Calculated properties

CdMg3O4 (Pm) by PBEsol => ε(0) 6.9
RuCuAl2 (P4/mmm), cadmium incorporated on the aluminum sublattice (CdAl), 1 of 16 replaced by PBEsol => N(E) within ~0.4 eV of EF 0.389 states/eV per atom
Ti2O (dititanium monoxide), (10-10) film, approximately 10 Å thick, with Co on the outermost Ti sites by PBE => magnetic moment per atom 0.16 Bohr magnetons per atom
NiRuAl2 (P4/mmm) by PET-OMat-S (machine-learned potential) => mean atomic volume 12.8 Å³/atom
Mg5ZnO6 (Cmmm), (010) surface, 12.7 Å film by HSE06 => theoretical minimum direct band gap 4.930 eV
rock-salt tin antimonide(110), 8.6 Å slab by PBEsol => N(E) within ~0.2 eV of EF 0.602 states/eV per atom
ordered Sn0.125Ge0.875 (P3m1), antimony incorporated on the tin sublattice (SbSn), 1 of 4 replaced by PBEsol => a-axis lattice constant 4.101 Å, unit cell dimension c 13.43 Å, mean dopant–neighbour distance over the 4 closest atoms 2.644 Å, relative change in mean atomic volume 0.389 %
ordered WS1.5Te0.5 (Pmn2_1), bromine incorporated on the tellurium sublattice (BrTe), 1 of 4 replaced by PBE+D3(BJ) => theoretical widest band gap in the vicinity of the Fermi level 0.493 eV, theoretical energy separation between the highest filled and lowest empty states 0.000 eV
Pt2SSe3 (Cm) by r2SCAN+D3(BJ) => theoretical energy band gap 0.00 eV
In (indium metal), (111) film, approximately 9 Å thick, with Ag on the outermost In sites by PBEsol => avg. NN distance rNN 2.920 Å, thickness between the outermost atoms 6.066 Å, distance from a substituted site to the nearest host atom in the film 2.731 Å
L10 NiFe (P4/mmm), (101) surface, 4.1 Å film by PBEsol => vacuum work function 4.75 eV
GeTe (germanium(II) telluride) (Ibam), sheet, 2 ML by rev-vdW-DF2 => avg. NN distance rNN 2.781 Å, thickness between the outermost atoms 10.24 Å, average layer spacing d_avg 6.774 Å
RhCuAl4(100) (I422), 6.0 Å slab by PBE => theoretical energy band gap 0.00 eV
ordered W0.5Mo0.5SSe (Cm) by vdW-DF (remark: doubtful) => average electron effective mass 0.65 m_e
Pd2BiSb(11-20) (P-6m2), 4.2 Å slab by PBE => vacuum work function 3.95 eV
CdHgZnS3 (P3m1) by HSE06@PBE => theoretical energy band gap 1.51 eV
chalcopyrite CGSe(110) (I-42d), 4.0 Å slab by rev-vdW-DF2 => ionisation energy 5.66 eV
ordered Ga0.6Al0.4P0.6As0.4 (Cm) by GFN1-xTB (tight binding) => GH 34.44 GPa, polycrystalline Young's modulus (Hill) 87.28 GPa, Poisson's ratio (Voigt–Reuss–Hill average) 0.267, empirical-model Hv 5.200 GPa
CoNiSi4 (Pmmn) by LDA (remark: doubtful: it includes the strain energy of another functional's geometry) => formation enthalpy -0.54 eV/atom
ordered Ga0.5Al0.5N (Cm), indium incorporated on the aluminum sublattice (InAl) (site 1 of 3), 1 of 9 replaced by PBEsol => ΔE_sub 3.39 eV
C (carbon), sheet by PBE => theoretical energy band gap 0.00 eV
Co2Pd, (110) film, thickness ≈ 7 Å, indexed as {100} in the underlying cubic cell, Ir substituted for the outermost Pd by rVV10 => magnetic moment per atom 1.36 Bohr magnetons per atom
LiGd3Ag4 (Im-3m) by PBEsol => mean atomic volume 22.3 Å³/atom
ZrPtGe (F-43m) by r2SCAN => theoretical energy band gap 1.40 eV
B2NP(11-20) (P3m1), 5.8 Å slab by PBE => EA 4.41 eV
ordered WGe0.4Si1.6 (C2/m) by PBE => formation enthalpy -0.24 eV/atom
ordered SnSe0.2Te0.8(11-20) (R-3m), 6.6 Å slab by r2SCAN (remark: doubtful: it includes the strain energy of another functional's geometry) => surface energy per unit area 0.43 J m-2
Zr6CN5 (P-3m1), neutral C interstitial, 36-atom cell, from the pure elements by r2SCAN => energy of formation 4.04 eV
SiGe (P1), neutral Ge interstitial, 48-atom cell by LDA => theoretical widest band gap in the vicinity of the Fermi level 0.351 eV, theoretical energy separation between the highest filled and lowest empty states 0.000 eV; vs expt.: Si0.5Ge0.5 (alloy, amorphous): optical gap = 1.45 eV (film, hydrogenated a-Si,Ge:H, about 50 at.% Ge, glow discharge, Tauc plot)
In7AlAs6Sb2 (Pm), neutral In vacancy (site 1 of 7), 32-atom cell, from the pure elements by PET-MAD-S 1.6 (machine-learned potential) => energy of formation 3.63 eV
CaCd2As2(11-20) (P-3m1), 4.5 Å slab by PBE+D3 => EA 3.65 eV
ordered Ba0.5Sr0.5F2(100) (P4/nmm), 6.3 Å slab by PET-MAD-S 1.6 (machine-learned potential) => surface energy per unit area 0.59 J m-2